Crystal  Symmetry  Method  Density [g cm⁻³]  Average nearest-neighbor distance ⟨dNN⟩ [Å]  Lattice parameter along the a axis [Å]  Unit-cell parameter b [Å]  Lattice constant c [Å]  Conventional-cell β [°]
Ag₂O₄SnZn  Pc  HSE  6.277  2.053  5.691  5.880  9.285  127.8